Calculated properties

Formula & Symmetry & Case & Method & Computed band gap [eV] \\
\hline
Ti2CSi & R-3m & - & optB86b-vdW & 0.0 \\
bismuth chloride (BiCl$_{3}$) & C2/m & - & HSE06@PBE & 4.0 \\
V$_{2}$CO & R$\bar{3}$m & - & AM05 & 0.0 \\
HfSe2 & - & sheet & HSE06 hybrid DFT & 1.2 \\
hafnium titanium chloride (HfTiCl$_{8}$) & P2 & +3% strain along the [001] axis, no transverse cell relaxation & HSE06 hybrid DFT & 3.7 \\
gallium aluminum phosphide (Ga$_{3}$AlP$_{4}$) & Amm2 & at a pressure of 4.5 GPa & HSE06@PBE & 2.2 \\
HfZrSi$_{2}$O$_{8}$ & I$\bar{4}$m2 & -4.5% (001) biaxial strain & HSE06@PBE & 7.2 \\
beryllium lead arsenide (BePbAs$_{2}$) & R3m & at the lattice parameters of BeSnAs$_{2}$ & DFT (PBEsol) & 0.0 \\